CrIr5 (space group Amm2) by r2SCAN → lattice constant a 4.316 Å, lattice constant b 2.715 Å, lattice constant c 14.11 Å
LaYAgAl (space group P4mm) by HSE03 → density of states within about 0.4 eV of the Fermi level 0.601 states/eV per atom
Ba2 F1 N1 (space group R-3m, rhombohedral), (10-10) facet, 3.4 Å thin film by r²SCAN+D3(BJ) → ionization potential 1.49 eV
N1 O1 Ti4 (space group I41md, tetragonal), (100) facet, 10.4 Å thin film by r2SCAN → surface energy 2.45 J/m2